Calculated properties

[HSE06] 4H-silicon carbide, Si-site As paired with a C-site vacancy (As_Si–V_C), 4H polytype, charge +2, spin 1/2, on the hexagonal site of C and the hexagonal site of Si, about C3v symmetry, nucleus: C with 3 Si at 1.89 to 1.90 Å and 1 As at 1.95 Å, 1.95 Å from the atom with the most spin, mean of 3 alike: isotropic ¹³C hyperfine coupling constant = 14.4 MHz, dipolar part of the ¹³C hyperfine interaction, (A∥ − A_iso)/2 = 5.06 MHz, spin density integrated over the atom's Voronoi cell = 0.048 electrons, net s-electron spin within the atom's projector augmented-wave sphere = 0.003 electrons, p-projected spin magnetization within the atom's PAW sphere = 0.024 electrons
[r2SCAN+rVV10//rev-vdW-DF2] Co(cyclo[CCHCHCHCH]) adsorbed on Co/Si-terminated CoSi(100) precovered with 13.7 Si per nm², simulation cell of 1.17 nm² in the surface plane (remark: the same calculation in rev-vdW-DF2 missed its lab check on clean surfaces; the surface itself rearranges; the slab's lower magnetic state isn't used): formation energy referenced to solid Co and gas-phase CH4 and H2 = 5.44 eV, shift in adsorption energy vs. the clean surface (positive if weaker) = -0.48 eV
[r2SCAN+rVV10] O-deficient Ge-doped monoclinic Hf0.5Zr0.5O2 (P21/c), 3.12% of cations replaced by Ge and 3.12% of O sites vacant without charge compensation, relaxed lattice parameters and positions (zero stress), one Zr16Hf15GeO62 SQS, no configurational averaging: effective coordination number of Ge = 1.0, average bond length of Ge = 1.907 Å, effective coordination number of Hf = 6.6, average bond length of Hf = 2.123 Å, effective coordination number of Zr = 6.5, average bond length of Zr = 2.135 Å
[HSE06] alpha-quartz SiO2 (P3221), Al on Si's site next to interstitial Cu, charge -1, spin 1/2, about C2 symmetry, nucleus: O with 2 Si at 1.61 to 1.62 Å, 3.36 Å from the atom with the most spin, mean of 2 alike (remark: this charge is never the stable one): ¹⁷O A-tensor eigenvalue of smallest magnitude = -5.40 MHz, ¹⁷O A-tensor eigenvalue of intermediate magnitude = -5.48 MHz, oxygen-17 hyperfine interaction tensor eigenvalue farthest from zero = -7.54 MHz, core contribution to the ¹⁷O Fermi contact term = 0.26 MHz
[LAK on r2SCAN geometries] amorphous Ga2O3, Ga atom (neighbours O at 1.83, 1.84 and 1.87 Å; H at 1.57 Å; nearest metal Ga at 2.87 Å; 1.57 Å from the defect) at interstitial H (charge -1; as H on metal; nearest metals Ga at 1.6 Å, Ga at 1.9 Å, Ga at 2.8 Å, Ga at 2.9 Å and Ga at 2.9 Å) (remark: such values missed their lab check; a learned potential made the glass; usually not the lowest form at this charge): NQCC C_Q for Ga-71 = 14.7 MHz, quadrupole asymmetry parameter η = 0.27
[PBEsol] niobium (Nb) (Im-3m), impurity-diffusion jump of one rhodium atom into a neighboring niobium vacancy, jump vector (0.5, 0.5, 0.5) in fractional coordinates, jump length 2.86 Å (remark: not checked against measurements): forward hop barrier = 1.29 eV
[harmonic transition-state theory on RPBE//rev-vdW-DF2] reaction Al(N(CH3)2)(iPr-amd)* → Al(iPr-amd)* + N(CH3)2* on Al/Ni-terminated NiAl(110), iPr-amd: N,N'-diisopropylacetamidinate (remark: the saddle has no imaginary mode on a rigid slab; the saddle is mainly another motion than the bond's breaking): log10(kf/s⁻¹) at 200 °C = 2.9, log10(kf/s⁻¹) at 300 °C = 4.7, log10(kf/s⁻¹) at 400 °C = 6.0, log10 of the backward rate constant in site⁻¹ s⁻¹ at 300 °C and unit coverages = 7.1
[RPBE + dilute-defect thermodynamics] OsSi (Pm-3m), Os vacancy (remark: the same calculation in r2SCAN missed its lab check on diffusion in compounds; uses lower magnetic states in which it wasn't relaxed): E_f^eff (300 °C, stoichiometric) = 0.97 eV, apparent defect formation energy at 300 °C, 0.2 at.% excess Os = 1.93 eV, apparent defect formation energy at 300 °C, 0.2 at.% excess Si = 0.00 eV
[RPBE] 2-atom nickel cluster on the (110) surface of molybdenum, best structure from the search, no reaction with the substrate (remark: the same calculation in r2SCAN+rVV10 missed its lab check): cluster binding energy per atom vs. separated adatoms on the surface (positive = bound) = 0.10 eV, energy to remove one atom from the cluster as an isolated adatom = 0.19 eV, per-atom energy with the bulk metal as zero = -0.06 eV, Eb = (E_slab + n E_atom − E_cluster/slab)/n = 4.19 eV
[r2SCAN with HSE06 band edges] ferroelectric lithium niobate, O-site Cl (Cl_O), atoms exchanged with reservoirs of the pure elements (remark: not converged with the cell's size; not checked against measurements): formation energy with the Fermi level at midgap = 1.78 eV, favoured charge state with the Fermi energy at the middle of the band gap = 1 e
[r2SCAN] single N-for-O substitution in an amorphous oxide with cation composition In:Ga:Zn = 2:1:1 (remark: a learned potential made the glass; not checked against measurements, and a related check on crystals missed; a single hole may be bound too weakly): standard deviation among sites of the thermodynamic charge transition level (+1/0) = 0.38 eV, standard deviation among sites of the thermodynamic charge transition level (0/-1) = 0.29 eV, standard deviation of ε(+1/0) − E_VBM across sites = 0.37 eV, standard deviation of ε(0/-1) − E_VBM across sites = 0.30 eV
[PBEsol] wurtzite ZnO with Li on 16.7% of the cation sites and B on 16.7% of the cation sites, stress-free, one quasi-random Zn32Li8B8O48 cell, single domain (remark: the same calculation in r2SCAN+rVV10 missed its lab check): piezoelectric strain coefficient d33 = 13.7 pm/V, piezoelectric strain coefficient d31 = -5.9 pm/V, piezoelectric strain coefficient d15 = -9.0 pm/V, thin-film piezoelectric coefficient d33,f along c, substrate-clamped = 8.12 pm/V